- GdSbO4 (P2/c): HISS calculated VBM–CBM gap 5.48 eV
- MgLa2Al(110) surface (#123), d_slab = 10.7 Å: vdW-DF-cx calculated VBM–CBM gap 0.00 eV
- Hg2Zn3Se4Te(010) surface (#44), d_slab = 6.3 Å: HSE06 calculated VBM–CBM gap 1.34 eV
- CaPd4Ga2Al (R-3m), (10-10) surface, 5.0 Å film: HSEsol calculated VBM–CBM gap 0.00 eV
- Rh4Co (I4/mmm): MS-B86bl calculated VBM–CBM gap 0.00 eV
- RuNi2Ga3 (#123): HSE06 calculated VBM–CBM gap 0.00 eV
- Mg3PdIn, slab cut parallel to the (001) plane, thickness ≈ 9 Å, indices referred to the ordered cell, Al substituted for the outermost In: HSE06 calculated VBM–CBM gap 0.00 eV
- LiAlSnSe4 (#74): SCAN calculated VBM–CBM gap 0.56 eV
- Ca2CdI6 (#12), 2D sheet, number of layers: 2: TASK calculated VBM–CBM gap 3.98 eV
- ScInGaAlO6 (#146): evGW0@r2SCAN calculated VBM–CBM gap 4.80 eV
- In2AlSb3 (Cmc21): HISS calculated VBM–CBM gap 0.00 eV
- Zn4SnGeSi2As8 (P1): MS1 calculated VBM–CBM gap 0.00 eV